DFT results

Crystal	Space group	Theory	Remark	Result
Ti3RePd2	P4/mmm	PBEsol	without LO-TO splitting	highest-frequency Γ mode without LO–TO splitting 305 cm-1
Ba2Mn2Ni2Sb3As	C2	vdW-DF-cx	-	DOS near E_F (about ±0.4 eV) 0.675 states/eV per atom; electron spin polarization in an energy window around E_F -2.05 %; maximum atom-resolved spin moment 3.122 μB
ordered PbSi1.5Ge2.5	R3m	MVS	-	calculated band gap 0.00 eV
nickel trifluoride (NiF3)	Pm-3m	PBEsol	-	DOS near E_F (about ±0.2 eV) 1.086 states/eV per atom; avg. Fermi velocity v_F 2.043 10⁵ m/s; electron spin polarization in an energy window around E_F -68.40 %; maximum atom-resolved spin moment 0.410 μB